Calculated properties

compound	symmetry	case	theory	remark	result
a single Ga adatom on bare anatase TiO2(101)	-	-	HSE06//r²SCAN+rVV10	the same calculation in r2SCAN+rVV10 missed its lab check on barriers; the program warned about an electronic state	activation energy for adatom hopping along the easiest direction 0.260 eV
an O vacancy with added NH near the interface of orthorhombic HfO2(100) on amorphous SiO2	-	0.3 Å into the orthorhombic HfO2 from interface 1	r2SCAN	one site in one model; a nearby site is lower; a lower state of another sort isn't counted; includes a wider rearrangement of the stack; its depth differs with its charge; not checked against measurements	NH-radical binding energy (bound if >0), q = +2 before and after binding 1.90 eV
monoclinic ZrO₂	P2₁/c	Ru_Zr center, charge -3, spin 1/2, about C1 symmetry, nucleus: Zr with 7 O at 1.98 to 2.30 Å, 3.65 Å from the atom with the most spin	r²SCAN on HSE06 geometries	hardly checked against measurements for such a metal; this charge is never the stable one; the isotropic part lacks core polarization; in a test radical the isotropic part was over 25% off the all-electron value	⁹¹Zr dipolar hyperfine term T (A∥ = a_iso + 2T) -0.50 MHz
thermal ALD of Ru on Ru(101̄1) from Ru(2,3-dimethylbutadiene)(CO)₃, followed by O₃	-	doses: 10 Pa for 2 s then 100 Pa for 10 s, with 5 s purges, dmbd: 2,3-dimethylbutadiene	a mean-field microkinetic model on r²SCAN+rVV10//rev-vdW-DF2 (worse than guessing on published processes)	this model missed its lab check; the precursor already loosens a ligand as it lands; the model has no sink for the precursor's carbon, so any that stays limits growth; no sign that the precursor is stable; saturation is unsure, as dense layers rebuild the surface	upper edge of the ALD window within the scanned range of 50 to 400 °C 400 °C
NiF₂ (bulk)	P42/mnm	etch reaction NiF2(s) + 2 C2H6(g) → Ni(C2H5)2(g) + 2 HF(g)	HSE06-D3(BJ)//r²SCAN+rVV10	only r2SCAN+rVV10 has a lab check's verdict	energy of the overall reaction per atom removed 5.42 eV
gas-phase proton-transfer reaction Hf(NH₂)Cl₃ + NH₃ → Hf(NH₂)₂Cl₂ + HCl	-	-	transition-state theory with Eckart tunneling on CCSD(T)//ωB97X-D3(BJ)	the same calculation in ωB97M-V missed its lab check on rates; its basis overbinds saddles with such heavy atoms, so the barrier is probably too low	log10 rate constant (cm3 molecule-1 s-1, 100 °C, high-P limit) -24.6; log10 rate constant (cm3 molecule-1 s-1, 200 °C, high-P limit) -22.2; log10 rate constant (cm3 molecule-1 s-1, 300 °C, high-P limit) -20.6; log10 rate constant (cm3 molecule-1 s-1, 400 °C, high-P limit) -19.4
Ga₂O₃ in the amorphous phase	-	Ga atom (bonded to 4 O; to 5 O without the defect; 2.55 Å from the defect) at an O vacancy holding one H (charge -1; as H on metal; the missing O was bonded to 3 Ga; nearest metals Ga at 1.9 Å, Ga at 1.9 Å, Ga at 2.0 Å, Ga at 2.6 Å and Ga at 3.2 Å)	HSE06 on r²SCAN geometries	such values missed their lab check; a learned potential made the glass; metals trap two of the electrons	⁷¹Ga quadrupole coupling C_Q (eQV_zz/h) 14.4 MHz
cassiterite (SnO₂)	-	Hg_Sn center, charge +1, spin 1/2, about C2h symmetry, nucleus: O with 1 Hg at 2.05 Å and 2 Sn at 2.09 to 2.13 Å, 2.65 Å from the atom with the most spin, mean of 2 alike	HSE06	-	¹⁷O Fermi contact term -7.39 MHz; A_dip(¹⁷O) (A∥ = A_iso + 2A_dip) -8.01 MHz; local spin population from Voronoi analysis 0.044 electrons; integrated s spin density inside the atomic PAW sphere 0.001 electrons; local p-channel spin population (PAW-sphere projection) 0.040 electrons
amorphous Ga-Zn-O with Ga:Zn = 1:5	-	O atom (neighbours Zn at 1.96 Å (which has 4 O), Zn at 1.97 Å (3 O), Zn at 2.05 Å (4 O), Zn at 2.09 Å (4 O); 2.95 Å from the defect) at an O vacancy (charge 0; the missing O was bonded to 2 Ga and 1 Zn; nearest metals Ga at 1.6 Å, Ga at 1.8 Å, Zn at 2.5 Å, Zn at 3.0 Å and Zn at 3.4 Å)	r²SCAN ΔSCF	not checked against measurements; a learned potential made the glass	O 1s XPS binding energy shift vs. the mean over O atoms in the defect-free film 0.16 eV
saddle point for the gas-phase Hf(OH)₂I₂ + H₂O → Hf(OH)₃I + HI protonolysis reaction	-	singlet path	ωB97X-D3(BJ)	-	H···I separation in the nascent bond 1.70 Å; Mayer's bond order for the nascent hydrogen-iodine bond 0.78
monoclinic HfO₂	-	Pd_Hf center, charge -3, spin 1/2, about C1 symmetry, nucleus: Pd with 4 O at 2.09 to 2.26 Å, part of the defect and with the most spin	r²SCAN on HSE06 geometries	-	local spin population from Voronoi analysis 0.736 electrons
amorphous Ga-Zn-O with Ga:Zn = 1:1	-	Zn atom (bonded to 4 O; 3.70 Å from the defect) at an O vacancy holding one H (charge -1; as H on metal; the missing O was bonded to 1 Ga and 2 Zn; nearest metals Ga at 1.7 Å, Zn at 2.0 Å, Zn at 2.3 Å, Zn at 2.8 Å and Ga at 3.6 Å)	r2SCAN	such values missed their lab check; a learned potential made the glass; it may ionize in a larger cell; metals trap two of the electrons	⁶⁷Zn NMR quadrupolar coupling parameter C_Q -12.2 MHz; ηQ 0.17
InGaZnO₄ glass	-	reaction Zn-O + H2 → Zn-H + H-O of one molecule with one Zn-O bond, at one 2.05 Å bond picked as typical, with the attacked Zn bonded to 5 O, and the leaving O to 2 In and 2 Zn at angles of 94°, 101° and 118° to the bond, before the molecule comes	r²SCAN+rVV10	a learned potential made the glass	atoms-in-molecules (AIM) charge on the Zn undergoing attack 1.33 e; partial charge (Bader) on the leaving O -1.25 e
α-cristobalite SiO2(101) with 4.9 single silanols per nm²	-	band of the bend of OH bonded to Si and Zn (one mode per cell) at the reacting site after the step Zn-O-H* + Hf(NMe2)4 → Zn-O-Hf(NMe2)3* + HNMe2 (earlier: ZnMe2 binds at O-H and loses Me as CH4, then H2O replaces the grafted group's Me with OH, releasing CH4), 1.6 nm² cell	rev-vdW-DF2	not checked against measurements; the product may have lower forms	infrared intensity per cell for polarization perpendicular to the surface 34 km/mol
wurtzite AlN	P63mc	Mg on Al's site next to Mg on Al's site, charge +1, spin 3/2, about C1 symmetry, nucleus: N with 3 Al at 1.90 to 1.93 Å and 1 Mg at 2.12 Å, 3.27 Å from the atom with the most spin	HSE06	-	¹⁴N A-tensor eigenvalue of smallest magnitude -4.43 MHz; intermediate-magnitude principal value of the ¹⁴N hyperfine tensor -4.76 MHz; principal ¹⁴N hyperfine coupling constant of largest magnitude 24.5 MHz; core spin-polarisation contribution to the ¹⁴N Fermi contact term -9.74 MHz
amorphous In-Zn oxide (In:Zn = 5:1)	-	O atom (bonded to 4 In and 1 Zn; 3.97 Å from the defect) at interstitial H (charge +1; as a hydroxyl; nearest metals In at 2.6 Å, In at 2.6 Å, In at 2.6 Å, In at 2.8 Å and Zn at 2.8 Å)	r2SCAN	not checked against measurements; a learned potential made the glass; includes a lasting rearrangement of the glass; without the cell's charged background, about 0.2 eV higher per unit of positive charge; with the core hole its sign may differ	initial-state O 1s core-level binding energy shift relative to the O average in the defect-free film 0.27 eV; initial-state O 1s core-level binding energy shift relative to the same atom in the defect-free structure 0.00 eV
gaseous SiH2(CO)	-	name: carbonyldihydridosilicon	binary-encounter-Bethe (BEB) theory on G0W0 levels//ωB97X-D3(BJ)	this method missed its lab check	peak electron-impact total ionization cross section (TICS) 7.46 Å²
decomposition of adsorbed SiHCl₂ to adsorbed SiCl₂ and adsorbed H on silicon-terminated HfSi(210) (indexed with b < c < a)	-	-	RPBE//rev-vdW-DF2	not checked against measurements	reaction energy at infinite separation of the adsorbed species 0.31 eV
hexagonal La2O3	P-3m1	Hf on La's site next to Zr on La's site, in its lowest form at each charge	r2SCAN	not checked against measurements	relaxation volume in charge state +2 with the Fermi level at the valence band maximum -9.0 Å^3; charge-state +2 relaxation volume, Fermi level pinned to the conduction band edge -8.4 Å^3; sensitivity of the defect formation energy to biaxial tensile strain in the (001) plane, charge state +2, electron chemical potential at the VBM 322 meV/%; strain derivative of the defect formation energy for uniaxial stress along [100] (tensile strain positive), charge state +2, EF at the VBM, minimum over defect orientations 9 meV/%; upper limit over orientations of the formation energy vs. tensile strain slope, uniaxial stress along [100], charge +2, Fermi energy at the valence band edge 88 meV/%
beta-Si₃N₄ (101̄0) (clean surface)	-	surface Si atom (bonded to 3 N, and to N of the adsorbate; 0.3 Å above the adsorbate-free surface's top heavy atom) beside intact adsorbed HNMe2, coverage 0.76 per nm²	r²SCAN ΔSCF on r²SCAN+rVV10 geometries	its lab check passed, but had no case like this; a bond of the surface opens	Si 2p3/2 core ionization energy (relative to the vacuum level of the surface with no adsorbate, calibrated using one experimental peak) 108.02 eV; XPS chemical shift of Si 2p3/2 from the substrate component 0.64 eV; initial-state contribution to the Si 2p3/2 core-level shift relative to the substrate peak 0.48 eV; relaxation contribution to the Si 2p3/2 chemical shift with respect to the substrate peak 0.16 eV
F⁻-induced Ta–N scission under aqueous conditions in the TaO(OH)₂-NHTaO(OH)₂ cluster model of an oxidized tantalum nitride surface	-	3 further explicit waters, etchant at 1 mol/L, a path on which the metal first binds the new group	ωB97M-V/SMD//B3LYP-D4	this method missed its lab check; includes the metal's uptake of water; the metal may hold too few waters; forms with a further bridge, which can be much lower, were left out	ΔEel(separated reactants → reactant complex) -199.9 kJ mol⁻¹; electronic energy change from the separated reactants to the first transition state (forming the Ta-F bond) -191.0 kJ mol⁻¹
amorphous In-Zn-O with In:Zn = 1:2	-	O atom (neighbours Zn at 1.97 Å (which has 4 O), In at 2.07 Å (5 O), Zn at 2.10 Å (5 O), Zn at 2.41 Å (4 O); 2.37 Å from the defect) at an O vacancy (charge +2; the missing O was bonded to 2 In and 2 Zn; nearest metals Zn at 2.3 Å, Zn at 2.3 Å, In at 2.7 Å, In at 3.0 Å and Zn at 3.0 Å)	HSE06 ΔSCF on r²SCAN geometries	not checked against measurements; a learned potential made the glass; without the cell's charged background, about 0.2 eV higher per unit of positive charge	O 1s XPS binding energy shift vs. the mean over O atoms in the defect-free film 0.25 eV
(100) HfF₄ with one additional HfF₄ unit	-	reaction Hf* + 4 F* + 3 CH3OH(g) → HfF(OCH3)3(g) + 3 HF(g) at the added Hf atom (originally bonded to 6 F), 1.52 nm² cell	RPBE//r²SCAN+rVV10	r2SCAN+rVV10 missed its lab check on which materials etch	energy of the overall reaction per atom removed 1.35 eV
reaction Rh(C2H4)2(acac)* → Rh(C2H4)2* + acac* on Rh(111) precovered with 6.4 CH3 per nm²	-	1.57 nm² cell, acac: acetylacetonate	rev-vdW-DF2	this method missed its lab check on clean surfaces' barriers; the barrier may be too high, as the path starts above the reactants' lowest state; the saddle is mainly another motion than the bond's breaking	Ea from the adsorbed reactant 1.67 eV; saddle-point energy with respect to the gaseous reactant 0.76 eV
orthorhombic Sb2Se3	Pnma	Pt on Sb's site, on the 4c site with 6 Se neighbours at a mean 2.95 Å, with the pure elements as reservoirs	rev-vdW-DF2 with HSE06 band edges	not checked against measurements	defect formation energy at mid-gap 0.68 eV; lowest-formation-energy charge state at midgap -1 e
H/Si₀.₅Ge₀.₅(100)-(2×1) at a coverage of one H on each dimer atom	-	etch step H2O2(g) → H2O (near the surface, with no covalent bond to it) + O (on the site's neighbour Si and a further Ge), with the surface's Si-Ge parted (the first reaction of H2O2 near the Si-Si back bond of (*Ge)(*GeH)(*Si)SiH), near the site: one Si that starts bonded to Si at 2.36, Si at 2.36, Si at 2.39 and Ge at 2.41 Å, 1.22 nm² cell	HSE06-D3(BJ)//r²SCAN+rVV10 with a ωB97M-V cluster correction	not checked against measurements; one random arrangement of the alloy	binding energy of the reactant to the surface (negative if bound) -0.29 eV; E_rxn (product minus isolated reactants) -4.26 eV
adsorbate-free Ir(111)	-	band of the C-C stretch of CH3 bonded to C (one mode per cell) at the reacting site before the step Et* + H* → C2H6 (earlier: C2H6 dissociates at a bond to H), 1.0 nm² cell	PBEsol	-	average length of the bonds undergoing the stretching vibration 1.507 Å
the reaction AlH2(N(CH3)2)* → AlH(N(CH3)2)* + H* on Al/Ru-terminated RuAl(110)	-	-	RPBE//rev-vdW-DF2	the top lies below the separated reactants or products	Ea from the adsorbed reactant 0.05 eV; saddle-point energy with respect to the gaseous reactant -3.11 eV
RuTi	Pm-3m	Sc migration by the vacancy mechanism, starting from Sc on Ru's site and a vacancy of Ru, whose lowest pair has Sc moved to Ti's site	RPBE on r²SCAN geometries	not checked against measurements; a structure wasn't relaxed in its final electronic state; may not be converged with the cell's size; the host rearranges differently round the pair and the lone vacancy	impurity–vacancy binding energy (positive if attractive) 0.55 eV
Al₃Ni₂	P3̄m1	Bᵢ diffusion, at rest B takes a site of Ni and pushes that atom out, in the fastest direction, within the (001) plane	r²SCAN + harmonic transition-state theory	not checked against measurements; the lowest interstitial has a host atom off its site, which may take a high barrier to reach; in the undisturbed crystal it would dissolve less, bind to vacancies more strongly and perhaps move faster; reaching this path from the most stable site may cost more	log10 of the diffusion coefficient in m²/s at 100 °C -18.8; log10 of the diffusion coefficient in m²/s at 400 °C -13.5; log10 of the diffusion coefficient in m²/s at 800 °C -11.1; Arrhenius activation energy Ea of diffusion at 400 °C 0.87 eV; log10 D0 (D0 in m²/s, T = 400 °C) -7.0
layered hexagonal (held flat) GaN with Li on 4.17% of the cation sites and Ti on 8.33% of the cation sites	-	stress-free, one quasi-random Ga42Ti4Li2N48 cell	r²SCAN+rVV10	-	volume per cation site 22.12 Å^3; c/a 1.394
Ni(N,N,N',N'-tetramethylethylenediamine)Cl₂* + AlH₂* → Ni(N,N,N',N'-tetramethylethylenediamine)Cl* + AlH₂Cl* on Al-terminated NiAl(100)	-	tmeda: tetramethylethylenediamine	optB88-vdW//rev-vdW-DF2	this method puts whole depositions too far uphill	reaction energy at infinite separation of the adsorbed species -0.11 eV